TiTe2 [P63mc], neutral Te vacancy (site 2 of 2), 24-atom cell | r2SCAN+D3(BJ) | average displacement of first-nearest-neighbor atoms away from the defect site: 0.301 Å | largest host-atom relaxation distance: 0.327 Å
Cu<sub>14</sub>ZnIn [P4/mmm], neutral missing copper atom (v<sub>Cu</sub>) (site 4 of 5), 32-atom cell | r²SCAN | average displacement of first-nearest-neighbor atoms away from the defect site: -0.028 Å | largest host-atom relaxation distance: 0.039 Å
Pd3Ge [I4/mcm], neutral Ge vacancy, 32-atom cell | r²SCAN | average displacement of first-nearest-neighbor atoms away from the defect site: 0.003 Å | largest host-atom relaxation distance: 0.112 Å
Zr<sub>3</sub>IrCoNiAl<sub>3</sub> [P3], neutral iridium-on-aluminum antisite defect (Ir<sub>Al</sub>), 27-atom cell | r²SCAN | average displacement of first-nearest-neighbor atoms away from the defect site: -0.006 Å | largest host-atom relaxation distance: 0.242 Å
Ga4Al2PAs5 [Pm], neutral Ga vacancy (site 2 of 4), 24-atom cell | GGA-PBEsol | average displacement of first-nearest-neighbor atoms away from the defect site: -0.337 Å | largest host-atom relaxation distance: 0.599 Å
ordered Sn<sub>0.125</sub>Ge<sub>0.875</sub>Te [Pm], neutral missing tellurium atom (v<sub>Te</sub>) (site 3 of 6), 32-atom cell | r²SCAN | average displacement of first-nearest-neighbor atoms away from the defect site: -0.739 Å | largest host-atom relaxation distance: 3.460 Å
TaW<sub>4</sub>Mo [P-3m1], neutral tungsten-on-tantalum antisite defect (W<sub>Ta</sub>), 36-atom cell | r²SCAN | average displacement of first-nearest-neighbor atoms away from the defect site: -0.018 Å | largest host-atom relaxation distance: 0.018 Å
AgCu2Al [P4mm], neutral Cu vacancy (9-fold site), 32-atom cell | r²SCAN | average displacement of first-nearest-neighbor atoms away from the defect site: -0.079 Å | largest host-atom relaxation distance: 0.150 Å
Ir<sub>2</sub>ZnGa [Fm-3m], neutral missing gallium atom (v<sub>Ga</sub>), 32-atom cell | r²SCAN | average displacement of first-nearest-neighbor atoms away from the defect site: 0.002 Å | largest host-atom relaxation distance: 0.062 Å
ZrCoPt2 [P4/mmm], neutral Co vacancy, 32-atom cell | r²SCAN | average displacement of first-nearest-neighbor atoms away from the defect site: 0.001 Å | largest host-atom relaxation distance: 0.065 Å
HfTi3Si2C6 [P3m1], neutral C vacancy (site 4 of 6), 48-atom cell | r²SCAN | average displacement of first-nearest-neighbor atoms away from the defect site: -0.002 Å | largest host-atom relaxation distance: 0.123 Å
ordered Cd<sub>0.125</sub>Hg<sub>0.875</sub>S<sub>0.375</sub>Te<sub>0.625</sub> [P1], neutral missing sulfur atom (v<sub>S</sub>) (site 2 of 3), 32-atom cell | r²SCAN (remark: doubtful: a label or description may not fit the structure that was computed) | average displacement of first-nearest-neighbor atoms away from the defect site: -0.099 Å